Calculated properties

| Formula | Symmetry | System | Method | Remark | E_ads per F atom (vs. ½ F2, negative = exothermic, ZPE excluded) [eV] |
|---|---|---|---|---|---|
| tetragonal MoSi2 | I4/mmm | suspended (001)-oriented film, 0.78 nm in thickness,, 6 atomic layers, both faces Si-terminated and cut 1.29 Å above the next Mo layer, with 9.7 F atoms/nm² adsorbed in an ordered layer on the top face | RPBE on rescaled r2SCAN geometries | not checked against measurements | -4.10 |